Simulation summary

Crystal & Case & Functional & Remark & Bader charge of Kr [e] & Largest displacement of an atom of the glass [Å] & Strain energy of the glass [eV] \\
\hline
La2Si2O7 (amorphous) & one Kr atom, at one cell's bottleneck, centred 1.75 Å from the nearest atom of the undisturbed glass, closest contact Kr to O 2.71 Å, at the transition state & r2SCAN+rVV10 & a learned potential made the glass; bonds of the glass change; what the saddle joins is unconfirmed; one of the path's saddles is unconfirmed, so the barrier may be too low; a lower path may be missing & 0.03 & 1.52 & 2.10 \\